transition-state theory with Eckart tunneling on r2SCAN-D4//ωB97X-D3(BJ) predicts that the gas-phase ligand exchange AlHCl2 + SiH4 → AlH2Cl + SiH3Cl (remark: not checked against measurements) has a log10 k at 100 °C (high-pressure limit, k in cm³ molecule⁻¹ s⁻¹) of -23.0, a log10 k at 200 °C (high-pressure limit, k in cm³ molecule⁻¹ s⁻¹) of -20.9, a log10 k at 300 °C (high-pressure limit, k in cm³ molecule⁻¹ s⁻¹) of -19.5 and a log10 k at 400 °C (high-pressure limit, k in cm³ molecule⁻¹ s⁻¹) of -18.4.